rocksalt TiC (Fm-3m) by MVS -> density of states within about 0.4 eV of the Fermi level 0.133 states/eV per atom